Calculated properties

| Crystal | Case | Theory | Remark | Result |
|---|---|---|---|---|
| uncovered (110) surface of SnO₂ with the rutile structure | ordered monolayer of the sulfonic acid C10H5F17O3S (R-SO3H → RSO3* + H*, R = 1H,1H,2H,2H-perfluorodecyl, H* on a surface anion), areal density 3.11 nm⁻², 2-molecule supercell | optB88-vdW on rev-vdW-DF2 geometries | not checked against measurements; sensitive to the slab's thickness | reaction energy per molecule (from the uncoated surface and the gas, negative if favourable) -3.72 eV |
| bare Pt(111) surface | ordered monolayer of the carboxylic acid C12H24O3 (R-COOH → RCOO* + ½ H2, R = 11-hydroxyundecyl), areal density 3.75 nm⁻², 1-molecule supercell | r2SCAN+rVV10 on rev-vdW-DF2 geometries | not checked against measurements | reaction energy per molecule (from the uncoated surface and the gas, negative if favourable) -1.30 eV; work function of the uncoated surface 5.84 eV |
| bare Au(111) | ordered monolayer of the alcohol C10H5F17O (R-OH → RO* + ½ H2, R = 1H,1H,2H,2H-perfluorodecyl), 2.29 molecules per nm², 1 per cell | r2SCAN+rVV10 on rev-vdW-DF2 geometries | not checked against measurements; without the herringbone reconstruction | reaction energy per molecule (from the uncoated surface and the gas, negative if favourable) -0.06 eV; work function of the uncoated surface 5.29 eV |
| bare Rh(111) | ordered monolayer of the thiol C11H22S (R-SH → RS* + ½ H2, R = undec-10-enyl), 4.02 molecules per nm², 1 per cell | r2SCAN+rVV10 on rev-vdW-DF2 geometries | not checked against measurements | reaction energy per molecule (from the uncoated surface and the gas, negative if favourable) -3.05 eV; work function of the uncoated surface 5.24 eV |
| bare Ru(0001) surface | ordered monolayer of C6H6O (R-OH → RO* + ½ H2, R = phenyl), areal density 3.17 nm⁻², 1-molecule supercell | rev-vdW-DF2 | not checked against measurements; a ring has leant over, and binds through its carbons | reaction energy per molecule (from the uncoated surface and the gas, negative if favourable) -1.26 eV; reaction energy per area (from the uncoated surface and the gas, negative if favourable) -4.0 eV/nm² |
| bare Co(0001) surface | ordered monolayer of the thiol C6H5F9S (R-SH → RS* + ½ H2, R = 1H,1H,2H,2H-perfluorohexyl), areal density 2.72 nm⁻², 1-molecule supercell | rev-vdW-DF2 | not checked against measurements | reaction energy per molecule (from the uncoated surface and the gas, negative if favourable) -2.07 eV; reaction energy per area (from the uncoated surface and the gas, negative if favourable) -5.6 eV/nm²; work function of the uncoated surface 5.23 eV |
| uncovered (110) surface of TiO₂ with the rutile structure | ordered monolayer of the phosphonic acid C12H24F3O3P (R-PO(OH)2 → RPO3H* + H*, R = 12,12,12-trifluorododecyl, H* on a surface anion), areal density 2.61 nm⁻², 1-molecule supercell | BEEF-vdW on rev-vdW-DF2 geometries | not checked against measurements; sensitive to the slab's thickness | reaction energy per molecule (from the uncoated surface and the gas, negative if favourable) -2.80 eV |
| bare CoSi2(111), ending in a Si-Co-Si trilayer | ordered monolayer of the amine C6H7N (R-NH2 → RNH2*, R = phenyl), areal density 4.1 nm⁻², 2-molecule supercell | optB88-vdW on rev-vdW-DF2 geometries | not checked against measurements; not every molecule is bonded to the surface | reaction energy per molecule (from the uncoated surface and the gas, negative if favourable) -1.00 eV |